DFT results

| Formula | Space group | System | Functional | Remark | Result |
|---|---|---|---|---|---|
| gas-phase dissociation GaCl3(py)⁺ → GaCl3 + pyridine⁺ | - | py: pyridine | ωB97M-V//ωB97X-D3(BJ) | not checked against measurements | 0 K dissociation energy 0.86 eV |
| α-cristobalite SiO$_2$ (101) with silanol number α$_{OH}$ = 4.9 nm⁻² (single silanols) | - | N atom (in H3N2Ru; bonded to 2 H, N and Ru) of the adsorbed product of the step O-Ru(C5H5)* + N2H4 → O-Ru(NHNH2)* + CpH (earlier: RuCp2 binds at O-H and loses Cp as CpH), coverage 0.61 per nm² | r2SCAN ΔSCF on r2SCAN+rVV10 geometries | not checked against measurements; the product may have lower forms | N 1s XPS chemical shift referenced to the N atom bonded to N and 2 H in the free N$_2$H$_4$ molecule 1.43 eV; initial-state N 1s binding energy shift with respect to N bound to 2 H and another N in gaseous N$_2$H$_4$ 3.27 eV; final-state contribution to the N 1s core-level shift relative to N bonded to 2 H and N in gas-phase N$_2$H$_4$ -1.84 eV |
| zinc-blende indium phosphide | F-43m, No. 216 | Nb at the In position (Nb$_{\mathrm{In}}$), charge +2, no free-carrier scattering, 1e20 defects/cm³, 300 K, relaxation-time approximation | HSE06 (partly with r2SCAN force constants) + T-matrix and Boltzmann transport | the same calculation in r2SCAN missed its lab check on dopants that give free carriers; the defect's scattering is probably a little low; from a small supercell, whose images affect the defect strongly | frequency below which phonons carry 50% of the heat 1.1 THz; phonon mean free path ℓ at which the normalised accumulated κ is 50% 470 nm |
| β-Si3N4(0001) with 6.0 NH2 and 6.0 NH per nm² | - | C atom (in C4H15HfN4; bonded to 3 H and N; one of 4 alike) of the adsorbed product of the step N-Hf(NMe2)3* + N2H4 → N-Hf(NMe2)2(NHNH2)* + HNMe2 (earlier: Hf(NMe2)4 binds at N-H and loses NMe2 as HNMe2), coverage 0.67 per nm² | r2SCAN ΔSCF on r2SCAN+rVV10 geometries | its lab check passed, but had no case like this; the product may have lower forms | C 1s core-electron binding energy (CEBE) from the adsorbate-free substrate's vacuum level on a scale anchored to one measured line 289.23 eV |
| a-In–Ga–Zn–O with cation ratio In:Ga:Zn = 4:1:1 | - | O atom (bonded to 3 In at 2.03 to 2.13 Å), defect-free, quenched sample 1 | LAK on r2SCAN geometries | such values missed their lab check; a learned potential made the glass | oxygen-17 quadrupolar coupling C_Q 4.15 MHz |
| freestanding nanosheet of polar Pmn2_1-phase HfO$_2$ with (101) faces and 6 cation layers | - | indexed on a 3.4 × 5.1 × 3.8 Å cell, bare, faces named by its polarization as cut | r2SCAN+rVV10 | not checked against measurements; the film left that phase as it relaxed, and what it became depends on the search | effective coordination number (ECoN) of cation layer 1 from the positive polar face 4.9; effective coordination number (ECoN) of cation layer 2 from the positive polar face 6.3; effective coordination number (ECoN) of cation layer 3 from the positive polar face 6.6; effective coordination number (ECoN) of cation layer 4 from the positive polar face 6.6; effective coordination number (ECoN) of cation layer 5 from the positive polar face 6.3; effective coordination number (ECoN) of cation layer 6 from the positive polar face 4.9 |
| the reaction Ti(NH)I3* → Ti(NH)I2* + I* on N/Ti-terminated TiN(100) | - | - | rev-vdW-DF2 | - | Ti-I bond length in the transition state (breaking bond) 4.25 Å; absolute value of the transition-state imaginary frequency, frozen slab 17 cm^-1; Bader charge on the adsorbate in the transition state (net) -0.93 e; ZPE correction to the forward barrier -0.01 eV |
| amorphous In-Ga-Zn oxide (In:Ga:Zn = 2:3:1) | - | O atom (bonded to 1 In, 1 Ga and 1 Zn at 1.82 to 2.08 Å), defect-free, quenched sample 1 | LAK on r2SCAN geometries | such values missed their lab check; a learned potential made the glass | oxygen-17 quadrupolar coupling C_Q 4.53 MHz |
| the reaction TaBr5* → TaBr4* + Br* on N-terminated ε-TaN(10-11) | - | - | harmonic transition-state theory on RPBE//rev-vdW-DF2 | it probably has a faster way to split; a reactant or product has no intact minimum | log₁₀(k_−1/s⁻¹), reverse step, per site with θ = 1 for each reacting adsorbate, T = 300 °C -4.7 |
| bare Mo(110) surface | - | reaction AlEt3 → C6H14Al* + H* (by C-H scission; AlEt3 = triethylaluminium) at a full inhibitor layer of aniline (bound by aniline → C6H6N* + ½ H2; 2.6 per nm²), 1.54 nm² cell | rev-vdW-DF2//r2SCAN+rVV10 | not checked against measurements; other bonds change too | E(adsorbed products) − E(separated reactants) 0.37 eV |
| bare amorphous InGaZnO$_4$ substrate | - | Ru atom (bonded to 10 C, and to Zn of the surface) of intact adsorbed Ru(EtCp)2, coverage 0.86 per nm² | r2SCAN+rVV10 | one small patch, and a learned potential made the glass; a bond of the surface opens | distance from Ru to its nearest bonded C neighbour 2.16 Å; maximum bond distance r$_{max}$(Ru–C) 2.23 Å; bond length between adsorbate Ru and surface Zn 2.52 Å; Δz above the uppermost heavy atom of the adsorbate-free surface 1.6 Å |
| the aqueous reaction H2O + H8O6Si4 (SMILES O[Si]1(O)O[SiH2]O[SiH2]O[SiH2]O1) → Si(OH)3(OSiH2OSiH2OSiH2OH) | - | undissociated molecules at 1 mol/L in pure water, no explicit solvent | PBE0-D3(BJ)/SMD//B3LYP-D4 | checked against only a few measurements | Gibbs free energy change for the reaction at 25 °C 26.9 kJ mol⁻¹ |
| gas-phase protolysis Ti(N(CH3)2)4 + NH3 → Ti(N(CH3)2)3(NH2) + HN(CH3)2 | - | - | r2SCAN-D4//ωB97X-D3(BJ) | the same calculation in ωB97M-V missed its lab check on transition metals' reaction enthalpies | ΔH$_r$(T = 298 K) 13.4 kJ mol⁻¹ |
| hydroxylated anatase TiO2(001), with 4.7 terminal OH per nm², after replacing 1.6 OH per nm² by F | - | reaction OH(surface) + 1/2 F2(g) → F(surface) + 1/2 O2(g) + 1/2 H2(g), 1.28 nm² cell | HSE06//r2SCAN+rVV10 | not checked against measurements; a rebuilt layer, which a real surface needn't reach | average reaction energy from zero to this coverage -0.76 eV |
| the reaction HF* → F* + H* on Si-terminated NiSi2(111) | - | - | r2SCAN+rVV10//rev-vdW-DF2 | the same calculation in rev-vdW-DF2 missed its lab check | E$_a$ from the adsorbed reactant 0.46 eV; apparent activation energy relative to the gas-phase reactant 0.26 eV |
| gaseous IrCl2Br2 | - | name: dibromodichloroiridium | B2GP-PLYP-D3(BJ)//ωB97X-D3(BJ) | a ground state's spin is unsure | electronic energy of the quartet relative to the doublet 0.05 eV |